DFT results

formula  case  method  remark  quadrupole coupling C_Q of ¹¹⁵In [MHz]  field-gradient asymmetry η
amorphous InGaZnO₄  In atom (with a share of the trapped electrons; neighbours O at 2.11, 2.26, 2.26 and 2.30 Å; nearest metal Zn at 2.55 Å; 1.87 Å from the defect) at an O vacancy holding one H (charge -1; as H on metal; the missing O was bonded to 3 In and 1 Zn; nearest metals Zn at 1.6 Å, In at 1.9 Å, In at 2.4 Å, In at 2.4 Å and Ga at 3.5 Å)  HSE06 on r2SCAN geometries  such values missed their lab check, which had only other elements; a learned potential made the glass; metals trap two of the electrons, and in HSE06 such forms are almost never as stable as charge +1  -369  0.22